Task: estimate the harmonic transition-state theory on rev-vdW-DF2 result for the reaction Ru(EtCp)2* → Ru(EtCp)* + (EtCp)* on Ru(10-15) precovered with 5.9 NH per nm² (1.69 nm² cell) (remark: this method missed its lab check on clean surfaces' barriers; the layer rearranges into a higher form than its reference, and a lower one may exist; an adsorbate's ring lies on the surface, and has nearly left its metal; an adsorbed state may be short-lived; the barrier may be too high, as the path starts above the reactants' lowest state; the search may have missed a lower arrangement of the layer; may be too fast, as any rise to the separated fragments isn't counted).
Answer: log10 of the rate constant of the forward reaction in s⁻¹ at 200 °C 7.2, log10 of the rate constant of the forward reaction in s⁻¹ at 300 °C 8.1 and log10 of the rate constant of the forward reaction in s⁻¹ at 400 °C 8.8

Q: What does transition-state theory on RPBE//r2SCAN+rVV10 give for the reaction O-H* + ZrBr4 → O-ZrBr3* + HBr (first ligand exchange) on hydroxylated monoclinic ZrO2(-111) with 4.5 bridging OH/nm² (slab model with a 1.33 nm² lateral cell) (remark: r2SCAN+rVV10 missed its lab check on barriers)?
A: The log10 of the rate constant in s⁻¹ from the adsorbed state at 100 °C is 3.2, the log10 of the rate constant in s⁻¹ from the adsorbed state at 200 °C is 5.1, the log10 of the rate constant in s⁻¹ from the adsorbed state at 300 °C is 6.3 and the log10 of the rate constant in s⁻¹ from the adsorbed state at 400 °C is 7.1.

Q: What does rev-vdW-DF2 give for N adsorbed on free-standing single-layer WSi2N4?
A: The charge state with the lowest formation energy at midgap EF is -1 e.

Q: What does r2SCAN+rVV10 give for a loss peak (mostly the Si-H stretch of SiH bonded to two Ge and Si) in the infrared difference spectrum (after less before, reacting groups only, field normal to the surface, 20 cm-1 line width) of the step Cl* + H* → HCl(g) (at neighbouring atoms of two dimers in one row (Si-Cl and Si-H)) on otherwise clean Si0.25Ge0.75(001)-2×1 (computational cell 2.5 nm² in area) (remark: the product may have lower forms)?
A: The harmonic frequency is 2171 cm-1.

Q: What does r2SCAN+rVV10 give for the reaction CH3(g) + H* → CH4(g) (abstraction by a radical) at a surface N adatom on H-covered InN(0001)-(2×2) surface with N adatoms (slab model with a 1.30 nm² lateral cell)?
A: The q_Bader of the reacting N atom at the TS is -1.20 e, the q_Bader of the reacting H atom at the TS is 0.27 e and the q_Bader of the reacting C atom at the TS is -0.12 e.

Q: What does DFT-LDA give for wurtzite ZnO with 8.33% Na and 8.33% Sc on the cation sublattice (fully relaxed, single Zn40Na4Sc4O48 SQS) (remark: not checked against measurements)?
A: The thickness-mode electromechanical coupling coefficient kt² is 11.1 %.

Q: What does HSE06 hybrid DFT give for a defect pair of Mg substituting for Hf and Nb substituting for Hf in monoclinic HfO2 (ground-state structure at each charge state q) (remark: the supercell may bias an open shell's anisotropy; not checked against measurements)?
A: The formation enthalpy change ΔHf of the defect (q = -2, EF = E_VBM) at -1.5% hydrostatic volumetric strain is 22 meV, the formation enthalpy change ΔHf of the defect (q = -2, EF = E_VBM) at +1.5% hydrostatic volumetric strain is 10 meV, the formation energy at -2% (001) biaxial strain relative to the unstrained crystal, charge state -2, Fermi level at the valence band maximum is 71 meV, the formation energy at +2% (001) biaxial strain relative to the unstrained crystal, charge state -2, Fermi level at the valence band maximum is -51 meV, the formation energy relative to the unstrained crystal at -1% strain under [100] uniaxial stress, charge -2, Fermi energy at the valence band edge is 74 meV and the formation energy relative to the unstrained crystal at +1% strain under [100] uniaxial stress, charge -2, Fermi energy at the valence band edge is -72 meV.

Q: What does r2SCAN on HSE06 geometries give for a defect pair of Mn substituting for Ga and P substituting for N in GaN (charge +1, spin 3/2, about Cs symmetry, nucleus: Ga with 3 N at 1.92 to 1.93 Å and 1 P at 2.25 Å, 3.72 Å from the atom with the most spin, mean of 2 alike) (remark: the isotropic part lacks core polarization; in a test radical the isotropic part was over 25% off the all-electron value)?
A: The isotropic hyperfine parameter a(⁶⁹Ga) is 15.3 MHz and the b(⁶⁹Ga) (axial hf term, A∥ = a + 2b) is 1.96 MHz.

Q: What does r2SCAN meta-GGA give for an extra Ni atom in amorphous MgSiO3 (charge -1, mean over cells' lowest sites) (remark: a learned potential made the glass)?
A: The Bader charge of Ni is 0.26 e and the total magnetization is 1 μ_B.

Task: estimate the RPBE result for interstitial N next to a vacancy of Al in Al (space group Fm-3m) (remark: not checked against measurements).
Answer: defect formation energy relative to the lowest-energy N site 0.99 eV

Task: estimate the DD-PBE0 on HSE06 geometries result for a defect pair of Zr substituting for Si and an interstitial F atom in alpha-quartz SiO2 (charge 0, spin 1/2, about C1 symmetry, nucleus: Si with 4 O at 1.61 Å, 3.32 Å from the atom with the most spin) (remark: the isotropic part lacks core polarization).
Answer: ²⁹Si a_iso 1.78 MHz and axial component b of the ²⁹Si hyperfine tensor (A∥ = a + 2b) -0.35 MHz

Q: What does collision-limit rate theory on PBE0-D3(BJ)//ωB97X-D3(BJ) give for the ligand redistribution ZrH3Cl(g) + AlH3(g) → ZrH4(g) + AlH2Cl(g) (remark: not checked against measurements; no saddle was found, and the real rate may be far lower; the pair may be trapped as a complex)?
A: The log10 of the upper-bound bimolecular rate constant in cm³/(molecule·s) at 100 °C (high-pressure limit) is -18.2, the log10 of the upper-bound bimolecular rate constant in cm³/(molecule·s) at 200 °C (high-pressure limit) is -16.3, the log10 of the upper-bound bimolecular rate constant in cm³/(molecule·s) at 300 °C (high-pressure limit) is -15.1 and the log10 of the upper-bound bimolecular rate constant in cm³/(molecule·s) at 400 °C (high-pressure limit) is -14.2.

Task: estimate the ωB97M-V//ωB97X-D3(BJ) result for the gas-phase ligand exchange Pt(CH3)3Cp + GeH4 → PtH(CH3)2Cp + GeH3CH3 (remark: not checked against measurements).
Answer: ΔrH(298 K) -42.5 kJ/mol, ΔG_rxn (100 °C, 1 bar) -48.9 kJ/mol, ΔG_rxn (200 °C, 1 bar) -51.0 kJ/mol, ΔG_rxn (300 °C, 1 bar) -53.2 kJ/mol and ΔG_rxn (400 °C, 1 bar) -55.4 kJ/mol

Q: What does RPBE//r2SCAN+rVV10 give for S adsorbed on clean TiN(100), coverage 1.4 nm⁻² (periodic surface cell, 0.71 nm² in area) (remark: a rebuilt layer, which a real surface needn't reach)?
A: The work function is 4.47 eV and the ΔWF vs. unmodified surface is 1.84 eV.

Q: What does HSE06 on r2SCAN geometries give for MgZnO2 (Pmc21) with 6.25% of the Mg sites occupied by Mo (1.3×10²¹ cm⁻³) (ordered alloy, periodic array of neutral dopants, at the undoped r2SCAN lattice, site symmetry 1, no spin-orbit coupling) (remark: not checked against measurements; another form is close in energy, and other methods may prefer it)?
A: The carrier group velocity at the Fermi surface divided by that of the pristine host band, corrected for the array's zone folding is 0.96, the unfolded spectral weight at the Fermi wave vector kF is 90 %, the relative Mo weight in the band's Fermi-surface states is 7.5 % and the fraction of the band on the replaced host atom prior to doping, at the Fermi surface is 0.6 %.

Q: What does HSE06-D3(BJ)//r2SCAN+rVV10 with a ωB97M-V cluster correction give for the etch step (*Si)GeBr3 + HBr(g) → *SiH + GeBr4(g) (HBr breaking the last Ge-Si back bond) on Si(111), with one H on each top Si atom (1.15 nm² cell) (remark: not checked against measurements)?
A: The energy of adsorption before reaction (negative = favourable) is -0.27 eV, the ΔE (separated reactants → separated products) is 0.26 eV, the reaction energy ΔEr (free reactants to adsorbed products, desorption excluded) is -0.24 eV and the desorption energy of the gas-phase product is 0.50 eV.

Q: What does r2SCAN on HSE06 geometries give for vanadium substituting for Zn in ZnO (charge +1, spin 1, about C3v symmetry, nucleus: V with 4 O at 1.91 to 1.92 Å, part of the defect and with the most spin)?
A: The integrated spin magnetization in the atom's Voronoi volume is 1.829 electrons.

Q: What does HISS give for As on Ga's site in zinc-blende GaP (space group F-43m) (net spin 1 μB at charge +1 and 0 μB at charge 0) (remark: such barriers missed their lab check, and real ones can be far lower)?
A: The classical barrier to electron trapping by the defect in charge state +1, from configuration-coordinate curves is 1.10 eV, the Marcus barrier for electron capture in charge state +1 is 1.06 eV and the Marcus activation energy for hole capture by the defect in charge state 0 is 2.01 eV.

Task: estimate the rev-vdW-DF2 result for CH2CNH(ads) → CH2CN(ads) + H(ads) on HfN(100) with mixed Hf/N termination (remark: not checked against measurements).
Answer: ΔE of reaction with adsorbates at infinite separation -0.46 eV

Task: estimate the HSE06 on r2SCAN+rVV10 geometries result for the 2-cation-layer free-standing (001) slab of α-PbO2-structured TiO2 (Pbcn) (pristine surface, indexed using lattice parameters 4.5, 5.5 and 4.9 Å) (remark: not checked against measurements; the film left that phase as it relaxed, and what it became depends on the search).
Answer: slab energy in excess of the bulk crystal divided by the total area of both surfaces 0.788 J m-2

Q: What does rev-vdW-DF2 give for an ordered monolayer of the phosphonic acid C10H6F17O3P (R-PO(OH)2 → RPO3H* + ½ H2, R = 1H,1H,2H,2H-perfluorodecyl) on (111) face of bare platinum (packing density 3.75 molecules/nm², 1 per supercell) (remark: this kind of calculation missed its lab check; such changes were mostly too negative)?
A: The ΔWF upon coating is 0.01 eV.

Q: What does HISS give for a P vacancy near the HfO2/In-terminated InP(001) interface (2.0 Å into the InP from interface 2, the lower cation-terminated (001) face of InP against HfO2, at a site bonded to 4 In) (remark: one site in one model; the same calculation in HSE06 missed its lab check)?
A: The thermodynamic charge transition level ε(+3/+1) referenced to the InP valence band maximum is 0.68 eV.

Task: estimate the harmonic transition-state theory on r2SCAN+rVV10//rev-vdW-DF2 result for the reaction CH3CH(CH3)OH* → CH3C(CH3)OH* + H* on Mo(110) precovered with 4.5 N(CH3)2 per nm² (1.12 nm² cell) (remark: the same calculation in rev-vdW-DF2 missed its lab check on clean surfaces' barriers; the layer rearranges into a higher form than its reference, and a lower one may exist; may be too fast, as any rise to the separated fragments isn't counted).
Answer: log10 of the rate constant of the forward reaction in s⁻¹ at 200 °C -5.8, log10 of the rate constant of the forward reaction in s⁻¹ at 300 °C -2.9, log10 of the rate constant of the forward reaction in s⁻¹ at 400 °C -0.9 and log10 γ (reaction probability per gas-phase collision with the surface, no blocking by the layer, 300 °C) -15.8

Q: What does LC-ωPBE-D3(BJ)/SMD//B3LYP-D4 give for the aqueous cleavage of the Hf-O bond of Hf(OH)3-OHf(OH)3 (a cluster model of HfO2) by H2O2 (keeping its O-O bond) (3 further explicit waters, etchant at 1 mol/L, a path on which the metal first binds the new group) (remark: this method missed its lab check; the metal has fewer neighbors than in many solids, so may react far more easily than its film; the metal may hold too few waters; ωB97M-V's barriers on metals are below measured ones; forms with a further bridge, which can be much lower, were left out)?
A: The log10 of the per-bond transition state theory rate in s⁻¹ at 25 °C in 1 M etchant is 2.7.

Q: What does G0W0@ωB97X-D3(BJ)//ωB97X-D3(BJ) give for gaseous GaCl2(OMe) (name: dichloro(methoxo)gallium)?
A: The EB of occupied level 1 (numbered from the HOMO, degenerate levels grouped) is 11.2 eV.

Q: What does HSE06+D3(BJ) give for an O vacancy near the interface of amorphous SiO2 on monolayer MoS2 (1.8 Å into the amorphous SiO2 from interface 1, at a site bonded to 2 Si) (remark: one site in one model; includes a wider rearrangement of the stack; not converged with the cell's size; this method missed its lab check; includes rebonding)?
A: The ΔQ (+2/0) is 21.9 amu^½ Å.

Q: What does ωB97M-V/SMD//B3LYP-D4 give for the fourth transition state in the aqueous cleavage of the Si-O bond of SiF3-OSiH3 (a cluster model of SiO2) by H2O2 (keeping its O-O bond) (3 further explicit waters, etchant at 1 mol/L, associative path; at this point: Si-O breaks)?
A: The WBI of the Si–O bond to the leaving group is 0.09, the IAO partial charge of the central Si is 2.01 e and the IAO charge q(O) of the leaving atom is -0.90 e.

Task: estimate the ωB97M-V//ωB97X-D3(BJ) result for the product complex of the gas-phase protolysis Sc(Me-amd)Cp2 + HCl → Sc(Me-amd)CpCl + CpH (singlet; Me-amd: N,N'-dimethylacetamidinate) (remark: not checked against measurements).
Answer: H(298 K) − ΣH(free reactants, 298 K) -58.1 kJ/mol

Task: estimate the r2SCAN meta-GGA result for an In atom (bonded to 6 O; 3.01 Å from the defect) at an O vacancy with one H 2.5 Å away (charge -1; as H on metal; the missing O was bonded to 3 In and 1 Zn; the metals nearest to the vacant site are In at 1.6 Å, In at 1.8 Å, Zn at 2.7 Å, In at 2.7 Å and In at 3.3 Å) in amorphous indium gallium zinc oxide with an atomic ratio of In:Ga:Zn = 5:1:3 (remark: not checked against measurements; a learned potential made the glass; metals trap two of the electrons, and in HSE06 such forms are almost never as stable as charge +1; without the cell's charged background, about 0.2 eV higher per unit of positive charge; with the core hole its sign may differ).
Answer: initial-state chemical shift of the In 1s binding energy from its mean in the defect-free film -0.20 eV and initial-state ΔBE(In 1s) vs. the same atom without the defect 0.03 eV

Q: What does PBEsol on HSE06 geometries give for a defect pair of As substituting for Si and vanadium substituting for Si in 4H-SiC (4H polytype, charge 0, spin 1, on the hexagonal site of Si and the quasi-cubic site of Si, about Cs symmetry, nucleus: C with 2 Si at 1.86 Å, 1 As at 1.89 Å and 1 V at 2.07 Å, 2.07 Å from the atom with the most spin)?
A: The carbon-13 contact hyperfine coupling is -13.2 MHz, the axial component b of the carbon-13 hyperfine tensor (A∥ = a + 2b) is 0.70 MHz and the integrated spin magnetization in the atom's Voronoi volume is 0.019 electrons.

Task: estimate the r2SCAN+rVV10 result for layered hexagonal Al0.67Sc0.33N alloyed with Zn and Si (8.33% and 8.33% of the cation sublattice, respectively), flat layers imposed (fully relaxed, single Al24Sc16Si4Zn4N48 SQS).
Answer: average effective coordination number of Al 4.4, mean Al bond length 1.964 Å, average effective coordination number of Sc 4.8, mean Sc bond length 2.110 Å, average effective coordination number of Si 4.3 and mean Si bond length 1.851 Å

Task: estimate the r2SCAN meta-GGA result for an O atom (bonded to 1 In, 1 Ga and 2 Zn; 3.03 Å from the defect) at an O vacancy holding two H (charge 0; as two H on metals; the missing O was bonded to 4 Zn; nearest metals Zn at 1.9 Å, Zn at 1.9 Å, Zn at 1.9 Å, Zn at 2.2 Å and Ga at 3.5 Å) in amorphous indium gallium zinc oxide with an atomic ratio of In:Ga:Zn = 5:1:6 (remark: not checked against measurements; a learned potential made the glass; with the core hole its sign may differ).
Answer: initial-state chemical shift of the O 1s binding energy from its mean in the defect-free film 0.32 eV and initial-state ΔBE(O 1s) vs. the same atom without the defect -0.13 eV